{"compound": "2H-MoS2", "space_group": "P63/mmc", "system": "Co substituting for Mo, 1 in 8", "method": "DFT-HSE06", "computed occupied-unoccupied gap [eV]": 0.042, "maximum local spin moment [Bohr magnetons]": 1.848}
{"compound": "FeTa2S6", "space_group": "Cm", "method": "HSE06+D3", "average distance from Ta to its 6 nearest neighbors [Å]": 2.420}
{"compound": "Na2Li2ZrS2O2", "space_group": "C2/m", "method": "DFT-HSE06", "ΔEf [eV/atom]": -1.9}
{"compound": "MgAg2GeO4", "space_group": "I-4", "system": "(100) surface, 12.5 Å film", "method": "DFT-HSE06", "ionization potential [eV]": 6.9}
{"compound": "In2Ga2PAs3", "space_group": "Amm2", "system": "titanium-for-indium substitution (Ti_In), site fraction 1/8", "method": "CAM-B3LYP", "computed maximum gap around the Fermi energy [eV]": 3.396, "computed occupied-unoccupied gap [eV]": 3.396, "cell spin magnetic moment [Bohr magnetons]": 1, "maximum local spin moment [Bohr magnetons]": 0.892}
{"compound": "In4NP3", "space_group": "P3m1", "method": "BEEF-vdW", "computed Eg [eV]": 0.0}
{"compound": "Mo2GaB", "space_group": "P63/mmc", "method": "DFT-PBEsol", "electronic density of states near the Fermi level (within about 0.4 eV) [states/eV per atom]": 0.506}
{"compound": "Pd2In3", "space_group": "P-3m1", "method": "DFT (LDA)", "electronic density of states near the Fermi level (within about 0.4 eV) [states/eV per atom]": 0.298}